Compound, Symmetry, Case, Theory, Remark, Result
MnPtO4, I41md, -, TASK, -, density of electronic states g(E) within roughly 0.4 eV on either side of the Fermi level 0.281 states/eV per atom; largest atomic spin magnetic moment 3.023 μ_B
Zr2Ti, I4/mmm, -, PBEsol, -, density of electronic states g(E) within roughly 0.4 eV on either side of the Fermi level 1.660 states/eV per atom; orientationally averaged unscreened plasma frequency 5.163 eV; intraband plasma frequency ω_p (E ∥ ab) 4.983 eV; free-carrier plasma energy in the c direction 5.505 eV; ρ × λ (directional average) 7.176 10⁻¹⁶ Ω m²; basal-plane resistivity scaling figure of merit (ρ_0λ) 7.586 10⁻¹⁶ Ω m²
LaYSc2Au4In4, C2/m, -, r2SCAN+SOC, -, density of electronic states g(E) within roughly 0.4 eV on either side of the Fermi level 0.537 states/eV per atom
HfV2In4, I4/mmm, -, PBEsol, -, density of electronic states g(E) within roughly 0.4 eV on either side of the Fermi level 0.651 states/eV per atom
Zr4SiGe7, Cm, -, r2SCAN, -, "density of electronic states g(E) within roughly 0.4 eV on either side of the Fermi level 0.293 states/eV per atom; highest zone-center phonon frequency of the computed cell 281.2 cm-1; energy of mixing ΔE_mix (reference states: ZrSi2 and ZrGe2, both in space group Cmcm) 5.854 meV atom⁻¹"
Nb4Co3Ir, I4/mmm, -, PBEsol, -, "density of electronic states g(E) within roughly 0.4 eV on either side of the Fermi level 1.044 states/eV per atom; G_VRH 71.75 GPa; Hill-averaged Young's modulus 195.6 GPa; highest zone-center phonon frequency of the computed cell 277.6 cm-1; energy of mixing ΔE_mix (reference states: NbIr and NbCo, both in space group P4/mmm) 18.61 meV atom⁻¹; Poisson's ratio from the Hill-averaged bulk and shear moduli 0.363"
Sc4Ta4Sn3Ge, I4mm, -, vdW-DF3-opt1, -, density of electronic states g(E) within roughly 0.4 eV on either side of the Fermi level 0.744 states/eV per atom
HfZrAuCu, Cmm2, -, HSE06, -, density of electronic states g(E) within roughly 0.4 eV on either side of the Fermi level 0.431 states/eV per atom
L10 PdCu, P4/mmm, -, WC, doubtful, density of electronic states g(E) within roughly 0.4 eV on either side of the Fermi level 1.129 states/eV per atom
Pd2B, I4/mcm, -, PBEsol+SOC, -, density of electronic states g(E) within roughly 0.4 eV on either side of the Fermi level 0.394 states/eV per atom
PbSi7C2Ge6, Imm2, -, LDA, -, density of electronic states g(E) within roughly 0.4 eV on either side of the Fermi level 0.225 states/eV per atom
Co4AlInGaGe, Pmm2, -, r2SCAN, -, "density of electronic states g(E) within roughly 0.4 eV on either side of the Fermi level 0.425 states/eV per atom; degree of spin polarisation around E_F 9.53 %; highest zone-center phonon frequency of the computed cell 319.6 cm-1; largest atomic spin magnetic moment 0.859 μ_B; energy of mixing ΔE_mix (reference states: Co4AlIn2Ge and Co4AlGa2Ge, both in space group Pmmm) 6.059 meV atom⁻¹"
Sc3AlSi2, Immm, -, HSE06, -, density of electronic states g(E) within roughly 0.4 eV on either side of the Fermi level 0.416 states/eV per atom
Nb10SnPb, C2/m, uniaxial strain ε = -0.75% along [100], BEEF-vdW, -, density of electronic states g(E) within roughly 0.4 eV on either side of the Fermi level 0.870 states/eV per atom; elastic strain energy 0.494 meV atom⁻¹; tension-positive uniaxial stress -1.043 GPa
W3VGeSi7, P4mm, -, r2SCAN, -, density of electronic states g(E) within roughly 0.4 eV on either side of the Fermi level 0.218 states/eV per atom
Zr3Sc3Ru2Pd4, I4/mmm, under biaxial strain of -0.8% in the (110) plane, r2SCAN, -, density of electronic states g(E) within roughly 0.4 eV on either side of the Fermi level 0.633 states/eV per atom; elastic strain energy 1.799 meV atom⁻¹; half-trace of the in-plane stress tensor (compression negative) -2.098 GPa
Zr4W4Al3Ga, Amm2, -, HSE06, -, density of electronic states g(E) within roughly 0.4 eV on either side of the Fermi level 0.374 states/eV per atom
V2Pt3Pd, Pmm2, -, HSE12, -, density of electronic states g(E) within roughly 0.4 eV on either side of the Fermi level 0.467 states/eV per atom
SrGaB2S3O3, P1, -, r2SCAN, -, density of electronic states g(E) within roughly 0.4 eV on either side of the Fermi level 0.180 states/eV per atom; highest zone-center phonon frequency of the computed cell 1366 cm-1
Hf3ZrH8, I4/mmm, -, LAK, -, density of electronic states g(E) within roughly 0.4 eV on either side of the Fermi level 0.185 states/eV per atom
Ti2NbSe6, R-3, -, HSE12s, -, density of electronic states g(E) within roughly 0.4 eV on either side of the Fermi level 0.360 states/eV per atom
Ti2Mo2S5Te3, P3m1, "+2.25% strain along the [1-100] axis, no transverse cell relaxation", optB86b-vdW, -, density of electronic states g(E) within roughly 0.4 eV on either side of the Fermi level 0.460 states/eV per atom
Pt2Ag3Au3, Fmmm, -, PBEsol, -, density of electronic states g(E) within roughly 0.4 eV on either side of the Fermi level 0.377 states/eV per atom; G_VRH 38.88 GPa; Hill-averaged Young's modulus 108.7 GPa; highest zone-center phonon frequency of the computed cell 188.8 cm-1; Poisson's ratio from the Hill-averaged bulk and shear moduli 0.397; polycrystalline longitudinal sound velocity 3.700 km/s
InGa2P2Sb, Cm, -, r2SCAN, -, density of electronic states g(E) within roughly 0.4 eV on either side of the Fermi level 0.045 states/eV per atom